subsurface interstitial N under the Pt(111) surface, the most weakly bound atom of an adsorbed layer of 10.6 N atoms/nm² (5 per cell), with the others left on the surface, most stable site 2.15 to 4.3 Å deep / rev-vdW-DF2 / largest displacement of a host atom (in the cell, from all its N atoms together) 0.78 Å / strain energy of the host lattice (in the cell, from all its N atoms together) 1.97 eV
subsurface interstitial F under the N-terminated ε-TaN(10-11) surface, 1.2 F atoms/nm², most stable site up to 2.15 Å deep / rev-vdW-DF2 (remark: metastable, as a structure with a displaced host atom lies lower) / largest displacement of a host atom 0.24 Å / strain energy of the host lattice 0.89 eV
atomic nitrogen incorporated interstitially just below the (111)-oriented Cu surface, adsorbate density 5.9 N nm⁻² (3/cell), lowest-energy position of the weakest-bound atom for depths from 2.15 to 4.3 Å, remaining adsorbates on the surface / rev-vdW-DF2 (remark: this atom moved to a lower site on the surface, so it may no longer be the most weakly bound; a whole plane shifted sideways, so it may depend on the slab's size) / largest displacement of a host atom (in the cell, from all its N atoms together) 1.47 Å / strain energy of the host lattice (in the cell, from all its N atoms together) 2.39 eV
the transition state for diffusion of O into the Si-terminated TaSi2(10-12) surface, the most weakly bound atom of an adsorbed layer of 9.8 O atoms/nm² (10 per cell), with the others left on the surface, between its most stable site on the surface and that up to 2.15 Å deep / rev-vdW-DF2 (remark: a whole plane shifted sideways, so it may depend on the slab's size) / largest displacement of a host atom (in the cell, from all its O atoms together) 1.28 Å / strain energy of the host lattice (in the cell, from all its O atoms together) 6.30 eV
subsurface interstitial O under the Mo/Si-terminated tetragonal MoSi₂(110) surface, weakest-bound of 5 O_ads per cell (9.3 nm⁻²) taken to its lowest-energy O_sub site ≤ 2.15 Å deep, the rest remaining O_ads / rev-vdW-DF2 (remark: metastable, as a structure with a displaced host atom lies lower) / largest displacement of a host atom (in the cell, from all its O atoms together) 1.45 Å / strain energy of the host lattice (in the cell, from all its O atoms together) 3.51 eV
the transition state for diffusion of P into the Rh(100) surface, 1.7 P atoms/nm², between its most stable site on the surface and that 2.15 to 4.3 Å deep / rev-vdW-DF2 (remark: the saddle leads to a state with a displaced host atom) / largest displacement of a host atom 2.84 Å / strain energy of the host lattice 4.07 eV
transition state for C diffusion into Al-terminated Al₃Ti(110), 1.4 × 10¹⁴ C atoms/cm², between the preferred subsurface site in the top 2.15 Å and the preferred site 2.15–5 Å deep / rev-vdW-DF2 (remark: a whole plane shifted sideways, so it may depend on the slab's size) / largest displacement of a host atom 0.53 Å / strain energy of the host lattice 1.29 eV